Simulation summary

At the PBEsol level, Cd3Hg2Zn3S8 (P3m1, #156) (-3% biaxial strain in the (0001) plane) (remark: without LO-TO splitting) shows a top optical phonon of 347 cm-1.

At the rVV10 level, P2SSe2 (R-3m) (remark: without LO-TO splitting) shows a top optical phonon of 352 cm-1.